Computed values

Q: What does transition-state theory on r2SCAN+rVV10 give for the reaction [C6H5N]H* + HfCl4 → [C6H5N]HfCl3* + HCl at a full inhibitor layer of aniline (bound by aniline + NH2* → C6H6N* + NH3; 3.8 per nm²), less one molecule per cell, on aminated m-HfO2(001) slab carrying bridge-bonded NH2 (3.8 nm⁻²) and bridge-bonded OH (3.8 nm⁻²) (1.06 nm² periodic slab, gas held at 10 Pa) (remark: not checked against measurements; from a constrained structure, not a true saddle; the slab has a lower form; the true top may be higher; with estimated vibrations)?
A: The log10 of the net turnover frequency in s⁻¹ at 150 °C, neglecting competing reactions is -3.3, the log10 of the net turnover frequency in s⁻¹ at 250 °C, neglecting competing reactions is -0.2 and the log10 of the net turnover frequency in s⁻¹ at 350 °C, neglecting competing reactions is 2.0.